First-principles data

| compound | system | method | remark | polarisation switching barrier [meV per formula unit] | ΔE between final and initial polarization states, E_final − E_initial, with dopants kept on their original sites [meV per formula unit] |
|---|---|---|---|---|---|
| wurtzite Al0.75Sc0.25N with Ga on 8.33% of the cation sites | stress-free, one quasi-random Al32Sc12Ga4N48 cell, uniform polarization reversal through the layered hexagonal structure | GGA-PBEsol | not checked against measurements | 106.4 | 4.5 |